First-principles data

crystal, space group, system, functional, remark, ω_max(Γ) [cm⁻¹]
GeIr6Si, No. 121, +2.25% axial strain in the [001] direction, DFT-r2SCAN, without LO-TO splitting, 387